First-principles data

MACE-MPA-0 (machine-learned potential) gives a (100)-oriented HfCo2Ga5 surface (I4/mmm, tetragonal) (3.9 Å film) a surface energy γ of 1.4 J m-2.
HSE06 gives a neutral S monovacancy (VS) in NaBaAgSnS4 (I-4, tetragonal) (32-atom cell) a calculated largest spacing between adjacent energy levels near the Fermi level of 2.492 eV and a calculated HOMO-LUMO energy gap ΔEHL of 2.492 eV.
rev-vdW-DF2 predicts that an atomically thin sheet of Bi4Sb2SeTe8 (Cm, monoclinic) (1 layer) (remark: doubtful) has an ionisation energy of 5.5 eV.
r2SCAN gives a (010)-cut slab of Ca2PdAu (about 9 Å thick (on the ordered crystal's own axes)) a calculated bandgap energy of 0.0 eV.
HSEsol gives ordered In0.6Al0.4Sb (Imm2, orthorhombic) a calculated minimum direct band gap of 0.944 eV.
rVV10 gives I replacing Te (ITe) (site 2 of 2) in mitrofanovite Pt3Te4 (1 in 16) a density of electronic states g(E) within roughly 0.4 eV on either side of the Fermi level of 0.396 states/eV per atom.
MS-B86bl gives the (110) surface of BaMgH4 (Cmcm) (3.9 Å film) an ionisation energy of 4.7 eV.
PBEsol gives Fe5AgPt3Ni (Pmm2) a heat of formation of 0.0 eV/atom.
HSE06 gives a neutral Si vacancy in Ag2SiTe3 (P21/c) (24-atom cell, from the pure elements) (remark: doubtful: it includes the strain energy of another functional's geometry) an E_f of 1.7 eV.
PBEsol predicts that Cd substituting for Ga (next to 6 Ga, 1 Pd and 7 Ru) in Ru5PdGa6 (C2/m) (1 in 12) has a substitution energy of 1.7 eV.
r2SCAN gives IrNi2Sb6 (P-31m, trigonal) a mean atomic volume of 22 Å3/atom.
LDA gives P replacing Se (PSe) (next to 1 Cd and 3 Mg) in MgCdZnSe3 (P3m1, trigonal) (1 in 12) (remark: doubtful) a total magnetic moment per cell of 0.000 μB and a highest spin moment of any atom of 0.000 μB.